r2SCAN+rVV10 predicts that 119Sn Mössbauer spectroscopy of Zn₂SnCl₆ (space group No. 15) has a δ(Sn) relative to CaSnO₃ or SnO₂ of 4.18 mm/s, a Sn Mössbauer ΔEQ of 0.60 mm/s, an EFG Vzz (Sn) of -6.94 ×10²¹ V/m² and an asymmetry parameter η of the Sn EFG tensor of 0.54.